Calculations on molybdenum oxytrifluoride (MoOF$_3$) (space group P2$_1$/c, #14) with r2SCAN meta-GGA yield a volume of 14.2 Å³ per atom.

Calculations on Zr$_2$AsS (space group R3m, #160) with r2SCAN meta-GGA yield a volume of 19.3 Å³ per atom.